Crystal; Symmetry; System; Method; Remark; b(⁹¹Zr) (axial hf coupling, A∥ = a + 2b) [MHz]
monoclinic zirconia; P21/c; chlorine-on-oxygen substitution next to a gallium-on-zirconium substitution (ClO–GaZr), charge -1, spin 1/2, on the O site with 3 Zr at a mean 2.09 Å, about C1 symmetry, nucleus: Zr with 7 O at 2.05 to 2.30 Å, 3.29 Å from the atom with the most spin; DD-PBE0 on HSE06 geometries; "hardly checked against measurements for such a metal; this charge is never the stable one; the orbital term is left out, and may be large; the isotropic part lacks core polarization"; -1.21
aluminum nitride; -; yttrium-on-aluminum substitution next to a zirconium-on-aluminum substitution (YAl–ZrAl), charge -1, spin 1, about Cs symmetry, nucleus: Zr with 5 N at 2.10 to 2.79 Å, part of the defect and with the most spin; HSE; "hardly checked against measurements for such a metal; sensitive to the k-mesh; the orbital term is left out, and may be large; the isotropic part lacks core polarization"; -7.13
sapphire (alumina); -; calcium-on-aluminum substitution next to a zirconium-on-aluminum substitution (CaAl–ZrAl), charge +2, spin 1, about C1 symmetry, nucleus: Zr with 6 O at 2.00 to 2.10 Å, part of the defect, 5.35 Å from the atom with the most spin; r2SCAN on HSE06 geometries; "the isotropic part lacks core polarization; in a test radical the isotropic part was over 25% off the all-electron value"; -0.05
HfZrO4; Pc; Al on Zr's site next to W on Hf's site, polar orthorhombic phase, Hf and Zr in alternate (001) planes, charge -2, spin 3/2, about C1 symmetry, nucleus: Zr with 7 O at 2.05 to 2.24 Å, 3.42 Å from the atom with the most spin; PBEsol on HSE06 geometries; "hardly checked against measurements for such a metal; the isotropic part lacks core polarization"; 0.30
ZrSiO4; I41/amd; La on Zr's site next to a vacancy of O, charge +2, spin 1/2, about C1 symmetry, nucleus: Zr with 8 O at 2.05 to 2.31 Å, 2.12 Å from the atom with the most spin; HSE; "the defect's images may have set the spin's place; the isotropic part lacks core polarization"; 0.47
α-quartz silica; -; zirconium-on-silicon substitution next to copper at an interstitial site (Zr_{Si}–Cu_{i}), charge +2, spin 1/2, about C1 symmetry, nucleus: Zr with 4 O at 1.88 to 2.06 Å, part of the defect, 3.0 Å from the atom with the most spin; r2SCAN on HSE06 geometries; "hardly checked against measurements for such a metal; the isotropic part lacks core polarization; in a test radical the isotropic part was over 25% off the all-electron value"; -0.60